Formula  Space group  Case  Method  Remark  Result
Al$_{7}$P$_{2}$As$_{3}$Sb$_{2}$  R3m, rhombohedral  -  DFT (PBEsol)  doubtful  average high-frequency dielectric constant 9.986; mean phonon thermal conductivity κ$_{ph}$ at a temperature of 300 K 22.05 W m⁻¹ K⁻¹; in-plane (⊥ c) lattice thermal conductivity at 300 K 26.99 W m⁻¹ K⁻¹; κ$_{L}$ along the c axis at 300 K 12.19 W m⁻¹ K⁻¹; isotopically pure lattice thermal conductivity κ$_{pure}$ at 300 K, averaged over x, y and z 22.24 W m⁻¹ K⁻¹; static refractive index n(0) averaged over directions 3.160
CuMg$_{2}$AlTe$_{4}$  I-42m, tetragonal  -  EV93  -  average high-frequency dielectric constant 6.675; static refractive index n(0) averaged over directions 2.584
Cu$_{2}$GaBTe$_{4}$  I-4, tetragonal  uniaxial strain ∥ [100]: +1%, transverse dimensions constant  r2SCAN meta-GGA  doubtful  average high-frequency dielectric constant 11.37; static refractive index n(0) averaged over directions 3.372
Ca$_{4}$AsSe$_{2}$Cl  I4/mmm, tetragonal  -  DFT (PBEsol)  doubtful  average high-frequency dielectric constant 6.280; static refractive index n(0) averaged over directions 2.506
Sc$_{6}$InN$_{7}$  R-3, rhombohedral  -  EV93  -  average high-frequency dielectric constant 9.672; static refractive index n(0) averaged over directions 3.110
AgHgPTe4  Pc  -  r2SCAN meta-GGA  doubtful  average high-frequency dielectric constant 13.31; static refractive index n(0) averaged over directions 3.648
Ba$_{2}$AuP  Fm-3m, cubic  (111) in-plane biaxial strain of -1.5%  DFT (PBEsol)  doubtful  average high-frequency dielectric constant 20.43; static refractive index n(0) averaged over directions 4.520
Sr$_{4}$Sb$_{2}$O  I4mm, tetragonal  cell parameters taken from Sr$_{4}$Bi$_{2}$O  DFT (PBEsol)  doubtful  average high-frequency dielectric constant 8.588; static refractive index n(0) averaged over directions 2.931
ScBiO$_{3}$  C2/m, monoclinic  -  r2SCAN meta-GGA  -  average high-frequency dielectric constant 5.213; static refractive index n(0) averaged over directions 2.283
HgWO$_{4}$  C2/c, monoclinic  -  DFT (PBEsol)  -  average high-frequency dielectric constant 5.216; static refractive index n(0) averaged over directions 2.284
SrCaZr$_{2}$N$_{4}$  P4mm, tetragonal  -  DFT (PBEsol)  doubtful  average high-frequency dielectric constant 7.151; static refractive index n(0) averaged over directions 2.674
TeSeO$_{6}$  R-3, rhombohedral  -  DFT (PBEsol)  doubtful  average high-frequency dielectric constant 6.475; static refractive index n(0) averaged over directions 2.545
Li3Sr3P2Sb  P-62m  -  DFT (PBEsol)  doubtful  average high-frequency dielectric constant 8.964; mean phonon thermal conductivity κ$_{ph}$ at a temperature of 300 K 2.728 W m⁻¹ K⁻¹; in-plane (⊥ c) lattice thermal conductivity at 300 K 2.245 W m⁻¹ K⁻¹; κ$_{L}$ along the c axis at 300 K 3.695 W m⁻¹ K⁻¹; isotopically pure lattice thermal conductivity κ$_{pure}$ at 300 K, averaged over x, y and z 2.739 W m⁻¹ K⁻¹; static refractive index n(0) averaged over directions 2.994
In2Te5  I4/m  -  r2SCAN meta-GGA  -  average high-frequency dielectric constant 11.39; static refractive index n(0) averaged over directions 3.376
Sb$_{2}$Ge$_{2}$O$_{7}$  C2/m, monoclinic  under 12 GPa  HLE16  -  average high-frequency dielectric constant 4.675; static refractive index n(0) averaged over directions 2.162
LiY$_{2}$C$_{3}$O$_{9}$F  P-6m2, hexagonal  -  DFT (PBEsol)  -  average high-frequency dielectric constant 3.236; static refractive index n(0) averaged over directions 1.799; birefringence Δn (n$_{e}$ − n$_{o}$) -0.207
FrNa$_{3}$I$_{4}$  Cmmm, orthorhombic  -  r2SCAN+D3(BJ)-ATM  -  average high-frequency dielectric constant 3.090; static refractive index n(0) averaged over directions 1.758
RbNbS$_{2}$  P-6m2, hexagonal  -  DFT (PBEsol)  doubtful  average high-frequency dielectric constant 10.84; static refractive index n(0) averaged over directions 3.292
ordered In$_{0.25}$Ga$_{0.75}$P  P3m1, trigonal  -  r2SCAN meta-GGA  doubtful  average high-frequency dielectric constant 9.310; static refractive index n(0) averaged over directions 3.051
Ga$_{2}$Se$_{2}$Te  I4$_{1}$md, tetragonal  -  r2SCAN+D3(BJ)-ATM  -  average high-frequency dielectric constant 6.251; static refractive index n(0) averaged over directions 2.500; birefringence Δn (n$_{e}$ − n$_{o}$) -0.095
La$_{3}$NOS$_{2}$  C2/m, monoclinic  -  r2SCAN meta-GGA  -  average high-frequency dielectric constant 5.588; static refractive index n(0) averaged over directions 2.364
Rb2SrOsO6  Fm-3m  -  DFT-LDA  doubtful  average high-frequency dielectric constant 4.372; static refractive index n(0) averaged over directions 2.091
NaAgZnSiTe$_{4}$  I-4, tetragonal  -  DFT (PBEsol)  doubtful  average high-frequency dielectric constant 8.521; static refractive index n(0) averaged over directions 2.919
BeMgCd$_{2}$Te$_{2}$Se$_{2}$  Cmm2, orthorhombic  -  DFT (PBEsol)  doubtful  average high-frequency dielectric constant 7.274; static refractive index n(0) averaged over directions 2.697